Simulation summary

| Formula | Space group | Case | Functional | Remark | Result |
|---|---|---|---|---|---|
| niobium subcarbide (Nb2C) | P-3m1, #164 | He at an interstitial site | r²SCAN | - | binding energy of a single interstitial He atom -3.27 eV; change in cell volume induced by one extra helium atom 4.5 Å³; net cell magnetic moment change ΔM for one added He atom 0.00 Bohr magnetons |
| Zr2O(PO4)2 | Cmce | - | r²SCAN | - | ρ_calc 3.73 g/cm3; energy above the lowest-energy combination of other phases -26 meV/atom; crystal binding energy relative to isolated atoms 6.45 eV atom⁻¹ |
| Gd4SiS3 | I4/mmm, #139 | - | r²SCAN | - | compression modulus 84 GPa |
| Sr3Ni2Ga3 | Cmcm | - | r²SCAN | - | net magnetic moment μ 0.0 Bohr magnetons per atom |
| β-hafnium molybdate | - | - | r2SCAN+rVV10 | - | enthalpy of formation -2.6 eV atom⁻¹ |
| scheelite strontium tungsten oxide | - | carriers: holes | HSE06 | - | mh* in the lightest direction (HSE06) 2.80 m_e; mh* in the heaviest direction (HSE06) 10.12 m_e; assured DOS mass md* for holes from HSE06 3.12 m_e; hole Fermi surface complexity factor (HSE06) 1.0; assured HSE06 complexity factor for holes 1.0; smallest HSE06 direct gap between the top two valence bands near the band edge 0.03 eV |
| MnCu2Te3 | P2_1/m, #11 | - | r2SCAN+rVV10 | - | V/N 23 A^3/atom |
| HgNd2O4 | C2/m, #12 | - | HSE06 | 4f levels left out | calculated energy gap 3.8 eV |
| ZnAuLaAs2 | P3m1, #156 | - | r²SCAN | - | V/N 23 A^3/atom |
| NbXe8I7F56 | I4, #79 | - | r2SCAN+rVV10 | - | V/N 17 A^3/atom |
| CuV(PO4)2 | P21/m | - | r2SCAN+U | - | largest atomic magnetic moment 0.84 Bohr magnetons; magnetization 0.00 T; lowest energy among non-FM spin configurations, referenced to FM -5 meV per magnetic atom |
| SnSc2O5 | C2/c, #15 | - | DD-r2SCANH with spin-orbit coupling | - | calculated energy gap 5.3 eV |
| Ta2V3Os | R-3m | (11-20) surface | r²SCAN | - | surface energy 3.3 J m-2 |
| CaGe2O5 | Cmce, #64 | (001) facet | band alignment in G0W0 (on r2SCAN's bands) | the crystal distorts in a learned potential | G₀W₀ ionisation potential (IP) 7.96 eV; EA (G0W0, most stable surface) 2.78 eV |
| W2ThSi2C | P4/mmm, #123 | (102) facet | r²SCAN | - | surface energy 2.0 J m-2 |
| RuLa2 | R-3m, #166 | (0001) facet | r²SCAN | - | E_vac − EF 2.3 eV |
| WLu6O12 | R-3, #148 | - | HSE06 | - | calculated energy gap 4.3 eV |
| Bi3AgGe6O18 | P1, #1 | - | r²SCAN | - | largest atomic magnetic moment 0.63 Bohr magnetons; magnetization 0.00 T |
| Sc5Pd2Ga5 | Immm | (011) surface | r²SCAN | perhaps lowered by a distortion | surface energy 1.3 J m-2 |
| Bi5Ba8S | I-4, #82 | - | r2SCAN+rVV10 | - | V/N 41 A^3/atom |
| Be15CdTe8S8 | C2, #5 | - | r2SCANh | - | net magnetic moment μ 0.0 Bohr magnetons per atom |
| realgar (arsenic(II) sulfide) | - | Co at an interstitial site | the study of a defect (r2SCAN+rVV10, against HSE06's band edges) | - | defect formation energy (DFE) with EF at the center of the band gap, under defect-favoring growth conditions 1.74 eV; formation energy of the interstitial with the Fermi level at midgap, referenced to the pure element 0.49 eV |
| NbS2ICl | P-1 | - | r2SCAN+rVV10 | - | ρ_calc 4.21 g/cm3; energy above the lowest-energy combination of other phases 7 meV/atom; crystal binding energy relative to isolated atoms 4.13 eV atom⁻¹ |
| MoLa2O5 | P4/m, #83 | - | r²SCAN | - | modulus of rigidity 54 GPa; Young's modulus of elasticity 144 GPa |
| ScInN2 | Pmc21 | - | HSE06 | - | calculated minimum vertical gap between the valence and conduction bands 3.25 eV |
| GaCs3Se3 | P2_1/c, #14 | - | G0W0 with spin-orbit coupling | - | calculated energy gap 4.0 eV |
| NaCu7Sb8F48 | Fm-3m | - | r²SCAN | - | enthalpy of formation -2.2 eV atom⁻¹ |
| Hf12TiN7 | R-3 | interstitial Be | r²SCAN | - | binding energy of a single interstitial Be atom -0.74 eV; change in cell volume induced by one extra beryllium atom 9.8 Å³; net cell magnetic moment change ΔM for one added Be atom 0.00 Bohr magnetons |
| orthorhombic calcium metagermanate perovskite | - | H at an interstitial site | r2SCAN, against HSE06's band edges | - | formation energy of interstitial H⁺ with the Fermi level at the valence band maximum -1.36 eV |
| Bi2OTe2 | P4/nmm, #129 | - | r2SCAN+rVV10 | - | net magnetic moment μ 0.0 Bohr magnetons per atom |
| Al2InSb3 | Cc, #9 | (101) facet | r2SCAN+rVV10 | - | surface energy 0.7 J m-2 |
| Bi3B5O12 | Pnma, #62 | - | r2SCAN+rVV10 | - | modulus of rigidity 37 GPa; Young's modulus of elasticity 95 GPa |